Calculated properties

Within r2SCAN, a Ga atom (bonded to 4 O; 3.64 Å from the defect) at interstitial H (charge -1; as H on metal; nearest metals Ga at 1.6 Å, Ga at 1.8 Å, Ga at 2.8 Å, Ga at 2.8 Å and Ga at 3.0 Å) in Ga₂O₃ in the amorphous phase (remark: such values missed their lab check; a learned potential made the glass; usually not the lowest form at this charge; includes a lasting rearrangement of the glass) is found to have a C_Q (e²qQ/h) of ⁷¹Ga of 19.2 MHz and a η_Q of 0.75. Within r2SCAN, a Ga atom (bonded to 4 O; to 5 O without the defect; 2.19 Å from the defect) at an O vacancy (charge +2; the missing O was bonded to 3 Ga; nearest metals Ga at 2.0 Å, Ga at 2.2 Å, Ga at 2.2 Å, Ga at 3.1 Å and Ga at 3.6 Å) in Ga-Zn-O in the amorphous phase (Ga:Zn at. ratio 5:1) (remark: such values missed their lab check; a learned potential made the glass) is found to have a C_Q (e²qQ/h) of ⁷¹Ga of 22.2 MHz and a η_Q of 0.48. Within LAK on r2SCAN geometries, a Ga atom (bonded to 5 O; 2.56 Å from the defect) at interstitial H (charge -1; as a hydroxyl; nearest metals Ga at 2.4 Å, Ga at 2.6 Å, Zn at 2.7 Å, Ga at 2.8 Å and In at 3.0 Å) in amorphous In-Ga-Zn-O (In:Ga:Zn = 1:4:1) (remark: such values missed their lab check; a learned potential made the glass; it may ionize in a larger cell; metals trap two of the electrons, and in HSE06 such forms are almost never as stable as charge +1) is found to have a C_Q (e²qQ/h) of ⁷¹Ga of 14.4 MHz. Within r2SCAN, a Ga atom (bonded to 5 O; 3.50 Å from the defect) at interstitial H (charge -1; as H on metal; nearest metals Ga at 1.6 Å, In at 2.0 Å, In at 3.3 Å, Ga at 3.4 Å and Ga at 3.5 Å) in In-Ga-O in the amorphous phase (In:Ga at. ratio 1:5) (remark: such values missed their lab check; a learned potential made the glass; usually not the lowest form at this charge) is found to have a C_Q (e²qQ/h) of ⁷¹Ga of -10.8 MHz and a η_Q of 0.83. Within HSE06 on r2SCAN geometries, a Ga atom (bonded to 4 O; 2.90 Å from the defect) at interstitial H (charge -1; as H on metal; nearest metals Ga at 1.6 Å, Zn at 2.1 Å, Zn at 2.8 Å, Ga at 2.9 Å and Zn at 3.5 Å) in amorphous Ga-Zn oxide (Ga:Zn = 2:1) (remark: such values missed their lab check; a learned potential made the glass; usually not the lowest form at this charge; includes a lasting rearrangement of the glass; the sign means little, as η is near 1) is found to have a C_Q (e²qQ/h) of ⁷¹Ga of -20.6 MHz. Within LAK on r2SCAN geometries, a Ga atom (bonded to 5 O; 3.47 Å from the defect) at an O vacancy holding two H (charge +2; as one H on metal and a hydroxyl; the missing O was bonded to 2 In and 2 Ga; nearest metals Ga at 1.9 Å, In at 2.2 Å, In at 2.3 Å, Ga at 3.3 Å and Ga at 3.5 Å) in In-Ga-O in the amorphous phase (In:Ga at. ratio 2:1) (remark: such values missed their lab check; a learned potential made the glass) is found to have a C_Q (e²qQ/h) of ⁷¹Ga of 16.5 MHz. A Ga atom (bonded to 4 O; to 5 O without the defect; 3.25 Å from the defect) at an O vacancy (charge 0; the missing O was bonded to 1 In and 3 Ga; nearest metals Ga at 1.6 Å, Ga at 1.7 Å, Ga at 2.3 Å, In at 2.7 Å and Ga at 3.2 Å) in amorphous In-Ga oxide (In:Ga = 1:2) was studied in r2SCAN (remark: such values missed their lab check; a learned potential made the glass), where its C_Q (e²qQ/h) of ⁷¹Ga equals -15.0 MHz and its η_Q equals 0.53. Within r2SCAN, a Ga atom (bonded to 4 O; 3.49 Å from the defect) at an O vacancy holding one H (charge +1; as H on metal; the missing O was bonded to 2 Ga and 1 Zn; nearest metals Ga at 1.6 Å, Ga at 2.0 Å, Zn at 2.5 Å, Zn at 3.1 Å and Zn at 3.3 Å) in Ga-Zn-O in the amorphous phase (Ga:Zn at. ratio 1:1) (remark: such values missed their lab check; a learned potential made the glass) is found to have a C_Q (e²qQ/h) of ⁷¹Ga of -13.1 MHz and a η_Q of 0.36.